Simulation summary

Q: What does ωB97M-V//ωB97X-D3(BJ) give for gaseous NCO⁻ (anion of: the neutral radical of the isocyanato ligand)?
A: The ground-state spin multiplicity (2S + 1) is 1.

Q: What does ωB97M-V//ωB97X-D3(BJ) give for gaseous NiCl2⁻ (anion of: nickel dichloride)?
A: The ground-state spin multiplicity (2S + 1) is 2.

Task: estimate the ωB97M-V//ωB97X-D3(BJ) result for gaseous V(NH2)3⁺ (cation of: triamidovanadium).
Answer: ground-state spin multiplicity (2S + 1) 2

Q: What does ωB97M-V//ωB97X-D3(BJ) give for gaseous Nb(NMe2)⁻ (anion of: (dimethylamido)niobium)?
A: The ground-state spin multiplicity (2S + 1) is 4.